[rev-vdW-DF2] formation of Ir(CO)3* and Cl* from IrCl(CO)3* on the Al/Ir-terminated IrAl(110) slab with CH3 preadsorbed at a surface density of 5.9 nm⁻², cell cross-section 1.02 nm^2 (remark: the saddle has no imaginary mode on a rigid slab): Ir-Cl bond length in the transition state (breaking bond) = 2.61 Å, transition-state net Bader charge of the adsorbate = -1.34 e, ΔZPE‡ (forward) = -0.02 eV